Computed values

Task: estimate the DFT (PBEsol) result for LiCd2GaS4 (lithium cadmium gallium sulfide) (I-42m, tetragonal).
Answer: elastic tensor component C33 66.33 GPa, elastic tensor component C44 28.79 GPa, Poisson's ratio (Voigt–Reuss–Hill average) 0.341, polycrystalline longitudinal sound velocity 4.424 km/s, polycrystalline shear wave velocity 2.175 km/s and θD from elastic constants 258.1 K